Simulation summary

Calculations on Ta substituting for Ru in Ru2B3 (space group P63/mmc) (1 in 16) with r2SCAN+rVV10 yield a density of states within about 0.4 eV of the Fermi energy of 0.219 states/eV per atom.

Calculations on a neutral O interstitial in La12InSn3 (space group P4/mmm) (32-atom cell) with r2SCAN yield a density of states within about 0.4 eV of the Fermi energy of 1.115 states/eV per atom.

With r2SCAN, we obtain for a FeMgRb2H6(11-20) slab (space group P-3m1, trigonal) (thickness t = 6.0 Å) an ionization potential (IP) of 2.34 eV.

Calculations on CaCrMoO6 (space group Cm) with r2SCAN yield a mean interatomic distance between chromium and its 5 nearest neighbouring atoms of 1.858 angstrom and a mean interatomic distance between molybdenum and its 5 nearest neighbouring atoms of 1.884 angstrom.

Calculations on a SnRhLa(10-10) slab (space group P-62m, hexagonal) (thickness t = 12.8 Å) with HSE06 yield a density of states within about 0.2 eV of the Fermi energy of 0.520 states/eV per atom.

Calculations on the neutral point defect V_H in SrH2S2 (space group P-3m1, trigonal) (45-atom supercell) with rVV10 yield a M_tot per cell of 1 Bohr magnetons.

With LDA, we obtain for an atomically thin sheet of TaSn2TiS8 (space group P2/m, monoclinic) (N = 2 layers) (remark: doubtful) a density of states within about 0.2 eV of the Fermi energy of 0.192 states/eV per atom.

Calculations on the neutral point defect Al_Cu in Al4CuAg (space group P3m1, trigonal) (24-atom supercell, elemental reference states) with PET-OMAD-S (machine-learned potential) yield a defect formation energy of -0.22 eV.

With HSE06, we obtain for a BiBaLi(100) slab (space group P4/nmm, tetragonal) (thickness t = 14.9 Å) a calculated direct band gap of 1.203 eV.

With HISS, we obtain for the neutral point defect V_As (site 1 of 2) in Co2As2O7 (space group P1, triclinic) (33-atom supercell) (remark: not the ground state) a calculated largest energy gap near the Fermi level of 2.584 eV, a calculated HOMO-LUMO energy gap ΔEHL of 2.584 eV, a M_tot per cell of 19 Bohr magnetons and a maximum local spin moment of 3.199 Bohr magnetons.

Calculations on Ti4AgAl5 (space group P4/mmm) with EAM (force field) yield a B0 of 72 GPa.

Calculations on Ca2PtAu (space group P21/m) with PET-MAD-S 1.6 (machine-learned potential) yield a cell volume per atom of 24.0 Å³ per atom.

With TPSS, we obtain for TiNbZrGe2 (space group Cmmm, orthorhombic) (remark: doubtful: it includes the strain energy of another functional's geometry) a heat of formation of -0.73 eV per atom.

With r2SCAN, we obtain for the neutral point defect Y_Ta in Ta2Y2C3 (space group P-1, triclinic) (35-atom supercell) an average nearest-neighbor outward relaxation at the defect site of 0.155 angstrom and a max. displacement of host atoms of 0.203 angstrom.

Calculations on the point defect Zn_Ga in Ga2CuPt4La (space group R-3m, rhombohedral) (site fraction 1/8) with r2SCAN+SOC yield an energy of substitution of 0.52 eV.

With mBJ, we obtain for the point defect Hf_Ti in tetragonal TiZn2O4 (site fraction 1/4) a calculated largest energy gap near the Fermi level of 3.458 eV and a calculated HOMO-LUMO energy gap ΔEHL of 3.458 eV. Measurements on undoped TiZn2O4 (cubic inverse spinel, Fd-3m) find an optical gap of 3.44 eV (direct Tauc plot, phase assigned within multiphase powder, diffuse reflectance Tauc plot).

Calculations on the point defect Cl_Br (next to 3 Mn) in FeMnBr4 (space group R-3m, rhombohedral) (site fraction 1/16) with r2SCAN+rVV10 (remark: doubtful: the cells may be in different spin or electronic states, so their differences needn't come from the stated change) yield an energy of substitution of -0.64 eV.

With BEEF-vdW, we obtain for the neutral point defect Ga_i in GaCo2Hf (space group P63/mmc, hexagonal) (32-atom supercell) (remark: doubtful: the cells may be in different spin or electronic states, so their differences needn't come from the stated change) a density of states within about 0.4 eV of the Fermi energy of 0.807 states/eV per atom and a M_tot per cell of 5.783 Bohr magnetons.

Calculations on Ta substituting for Nb in Nb3Ru (space group Pm-3n) (1 in 24) with optB88-vdW yield a density of states within about 0.4 eV of the Fermi energy of 0.804 states/eV per atom.

Calculations on Co2YP2 (space group P-3m1, trigonal) with PBEsol yield a density of states within about 0.4 eV of the Fermi energy of 0.660 states/eV per atom.

Calculations on an atomically thin sheet of CrNbS5 (space group P21/m, monoclinic) (N = 2 layers) with rVV10 yield a cleavage energy Ecl of 0.52 J m⁻².

Calculations on a Rh3V2Mg(101) slab (space group P4/mmm, tetragonal) (thickness t = 10.9 Å) with PBEsol yield a density of states within about 0.2 eV of the Fermi energy of 0.899 states/eV per atom.

Calculations on an InAu3Mg4(10-10) slab (space group R-3m, rhombohedral) (thickness t = 5.4 Å) with HSE06 (remark: doubtful: the cells may differ in a second way, such as a distortion that only some of them made, so their differences needn't come from the stated change) yield a density of states within about 0.2 eV of the Fermi energy of 0.342 states/eV per atom.

Calculations on the point defect Ru_Co in Co2CaSiP (space group I4mm, tetragonal) (site fraction 1/10) with r2SCAN+rVV10 yield an energy of substitution of -0.42 eV.

With r2SCAN+SOC, we obtain for Zn4YSr3 (space group P4/mmm, tetragonal) a density of states within about 0.4 eV of the Fermi energy of 0.646 states/eV per atom.

With HSE06, we obtain for a Ga2ZnRuSc4(10-10) slab (space group R-3m, rhombohedral) (thickness t = 4.0 Å) a calculated band gap Eg of 0.00 eV.

Calculations on a RhHf5Sb2(101) slab (space group I4/mcm, tetragonal) (thickness t = 9.8 Å) with HSE06 (remark: doubtful: it includes the strain energy of another functional's geometry) yield a surface energy of 1.58 J m⁻².

With r2SCAN, we obtain for a TeO2(100) slab (space group Fdd2, orthorhombic) (thickness t = 9.7 Å) an electron affinity χ of 3.55 eV.

Calculations on an Al3ZnNb2(10-10) slab (space group P63/mmc, hexagonal) (thickness t = 8.9 Å) with PBEsol yield a density of states within about 0.2 eV of the Fermi energy of 0.574 states/eV per atom.

With SG4, we obtain for a Pt2La3Ca(110) slab (space group Pmc21, orthorhombic) (thickness t = 8.6 Å) (remark: doubtful: it includes the strain energy of another functional's geometry) a surface energy of 0.92 J m⁻².

With r2SCAN, we obtain for the neutral point defect V_F (site 2 of 8) in Zn3CaF8 (space group Cm, monoclinic) (36-atom supercell) a max. displacement of host atoms of 0.370 angstrom.

With GW (G₀W₀@r2SCAN), we obtain for an AgBO2(110) slab (space group I-42d, tetragonal) (thickness t = 8.2 Å) a calculated direct band gap of 3.907 eV.